DFT-r2SCAN gives amorphous Ni67Y23W10 (remark: a learned potential made the glass) a mass per unit volume of 8.573 g/cm³, an average coordination number of 11.6, an average distance between bonded atoms of 2.737 Å and a formation energy per atom of -0.129 eV atom⁻¹.